DFT results

Crystal	Symmetry	Case	Method	Theoretical E_LUMO − E_HOMO [eV]
Sb4Te3	C2/m	Te-site I (I_Te) (site 2 of 3), 1 in every 18 substituted	LDA	0.000
CuCrGeS4	C2/m	neutral Ge monovacancy (V_Ge), 28-atom host supercell	LDA	0.000
Hf2TiS5Se	-	Hf-site Sb (Sb_Hf) (next to 6 S) in a sheet, Sb doping level: 25%	HSE06	0.000
zirconium(IV) fluoride	I4_1/amd	Zr-site Sb (Sb_Zr), 1 in every 8 substituted	PBEsol	0.322